compound & space group & case & functional & remark & result \\
\hline
[Ge(C$_6$H$_4$O$_2$)(OH)$_4$]²⁻(aq) + C$_6$H$_6$O$_2$(aq) ⇌ [Ge(C$_6$H$_4$O$_2$)$_2$(OH)$_2$]²⁻(aq) + 2 H$_2$O & - & ligand, in any protonation state: catecholate & ωB97M-V/SMD//B3LYP-D4 with no outer waters & not checked against measurements, and ωB97M-V/SMD's mean absolute error on binding constants is 9.3 log units & decimal logarithm of the equilibrium constant K at 25 °C 10.7; Δ$_r$G° at 25 °C -61.3 kJ/mol \\
fourth transition structure for aqueous-phase cleavage of Si-O in Si(OH)$_2$F-OSiH$_3$ by OH⁻ ion, as a cluster model of SiO$_2$ & - & 6 further explicit waters, etchant at 1 mol/L, associative path; at this point: Si-O breaks & ωB97M-V/SMD//B3LYP-D4 & - & Wiberg bond index of the Si–O bond to the leaving group 0.21; net atomic charge of the silicon centre from intrinsic atomic orbitals 1.93 e; IAO charge on the leaving O -1.04 e \\
Al(C2H5)2(Cp)* ⟶ Al(C2H5)(Cp)* + C$_2$H$_5$* on Al/Ir-terminated IrAl (110) & - & - & RPBE//rev-vdW-DF2 & an adsorbate's ring lies on the surface, and has nearly left its metal & activation energy from the adsorbed reactant 0.43 eV \\
reaction Ru(acac)2(CO)2* → Ru(CH3C(O)CC(CH3)O)(acac)(CO)2* + H* on Al-terminated RuAl(100) precovered with 14.9 Al per nm² & - & 1.61 nm² cell, acac: acetylacetonate & rev-vdW-DF2 & this method missed its lab check on clean surfaces' barriers; the layer is metastable & energy of the activated complex relative to the reactant in the gas phase 0.07 eV \\
rhombohedral TiBaO$_3$ & R3m, No. 160 & Ga$_{Ti}$ & DD-RSH-CAM & this method missed its lab check & (+/−) transition level above the valence band 1.45 eV; (+/−) transition level below the conduction band 3.74 eV \\
SiO$_2$ on (1$\bar{1}$00) 4H-SiC & - & O atom (bonded to 1 C at 1.45 Å and 1 Si at 1.63 Å with an angle of 118°; 2.6 Å from the defect's centre; 1.0 Å into the amorphous SiO2 from the interface) at a Si dangling bond (backed by three C) (charge -1; 0.2 Å into the 4H-SiC from the interface) in a stack & HSE06 ΔSCF & atoms' shifts narrowly missed their lab check; one small model of the interface & O 1s binding energy shift with respect to the same atom without the defect -1.17 eV \\
monoclinic HfO$_2$ & P2$_1$/c, No. 14 & Cd$_{Hf}$, charge 0, atom: O with 1 O at 1.49 Å and 2 Hf at 2.11 to 2.28 Å, 3.0 Å from the defect & r2SCAN ΔSCF & such values missed their lab check; less sure, as charge may have moved towards the hole & O 1s core-level shift relative to the same site in the perfect crystal 2.71 eV; ΔE$_B$(O 1s) relative to the perfect-crystal O site average 2.47 eV; final-state term of the O 1s CLS (referenced to the equivalent site in the defect-free bulk) -0.07 eV \\
ZnO with dual cation substitution by Li (16.7%) and Ga (16.7%) in the layered-hexagonal (h-BN-type) phase, layers held planar & - & σ = 0, single SQS configuration, Zn$_{32}$Li$_8$Ga$_8$O$_{48}$ & r2SCAN+rVV10 & not checked against measurements & E − E$_{wz}$ 72.3 meV per formula unit \\